2H-AlN, complex of a C atom occupying a N lattice site and a Li atom occupying an Al lattice site (CN–LiAl), charge -2, spin 1/2, about C3v symmetry, nucleus: Al with 4 N at 1.83 to 1.91 Å, 4.88 Å from the atom with the most spin, mean of 3 alike; DD-PBE0 on HSE06 geometries (remark: the isotropic part lacks core polarization); ²⁷Al isotropic hyperfine coupling constant 2.81 MHz; axial part b of the aluminum-27 hyperfine interaction (A∥ = A_iso + 2b) 0.44 MHz